First-principles data

AlLiSe₂ (P3̄m1) was studied in RPA@r2SCAN, where its ΔHf equals -1.25 eV atom⁻¹.
MoV (Imma) was studied in r2SCAN, where its ΔHf equals -0.13 eV atom⁻¹.